At the ωB97X-D3(BJ) level, gaseous AlMe(NH3)⁺ (doublet, cation of: ammine(methyl)aluminium) shows a Hirshfeld charge on the Al atom of 0.63 e, a Hirshfeld charge on the methyl ligand of -0.06 e, a Hirshfeld charge on the ammine ligand of 0.42 e, a Hirshfeld spin population on the Al atom of 0.77, a Hirshfeld spin population on the methyl ligand of 0.16 and a Hirshfeld spin population on the ammine ligand of 0.07.

According to ωB97X-D3(BJ), gaseous AlH(vinyl)⁺ (singlet, cation of: hydrido(vinyl)aluminium) has a Hirshfeld charge on the Al atom of 0.99 e, a Hirshfeld charge on the lone H on the central Al of -0.05 e and a Hirshfeld charge on the vinyl ligand of 0.07 e.

At the ωB97X-D3(BJ) level, gaseous AlH(nBu) (name: butylhydridoaluminium) shows a Hirshfeld charge on the Al atom of 0.27 e, a Hirshfeld charge on the lone H on the central Al of -0.17 e, a Hirshfeld charge on the butyl ligand of -0.10 e, a Hirshfeld spin population on the Al atom of 0.79, a Hirshfeld spin population on the lone H on the central Al of 0.08 and a Hirshfeld spin population on the butyl ligand of 0.14.

According to ωB97X-D3(BJ), gaseous AlFCl (name: chlorofluoroaluminium) has a Hirshfeld charge on the Al atom of 0.51 e, a Hirshfeld charge on the F atom of -0.30 e, a Hirshfeld charge on the Cl atom of -0.20 e, a Hirshfeld spin population on the Al atom of 0.83, a Hirshfeld spin population on the F atom of 0.06 and a Hirshfeld spin population on the Cl atom of 0.11.

According to ωB97X-D3(BJ), gaseous AlF3(NCMe)⁻ (doublet, anion of: (acetonitrile)trifluoroaluminium) has a Hirshfeld charge on the Al atom of 0.55 e, a Hirshfeld charge on each F atom of -0.37 e, a Hirshfeld charge on the acetonitrile ligand of -0.43 e, a Hirshfeld spin population on the Al atom of 0.05, a Hirshfeld spin population on each F atom of 0.00 and a Hirshfeld spin population on the acetonitrile ligand of 0.95.

According to ωB97X-D3(BJ), gaseous AlCl(NH2)2⁺ (doublet, cation of: diamidochloroaluminium) has a Hirshfeld charge on the Al atom of 0.73 e, a Hirshfeld charge on the Cl atom of -0.10 e, a least positive Hirshfeld charge on one amido ligand of -0.04 e, a most positive Hirshfeld charge on one amido ligand of 0.41 e, a Hirshfeld spin population on the Al atom of 0.03 and a Hirshfeld spin population on the Cl atom of 0.00.

According to ωB97X-D3(BJ), gaseous Al(Me-amd)⁺ (doublet, cation of: (N,N'-dimethylacetamidinato)aluminium) has a Hirshfeld charge on the Al atom of 0.72 e, a Hirshfeld charge on the N,N'-dimethylacetamidinato ligand of 0.28 e, a Hirshfeld spin population on the Al atom of 0.82 and a Hirshfeld spin population on the N,N'-dimethylacetamidinato ligand of 0.17.

According to ωB97X-D3(BJ), gaseous AlF(NH2)⁺ (singlet, cation of: amidofluoroaluminium) has a Hirshfeld charge on the Al atom of 1.20 e, a Hirshfeld charge on the F atom of -0.21 e and a Hirshfeld charge on the amido ligand of 0.02 e.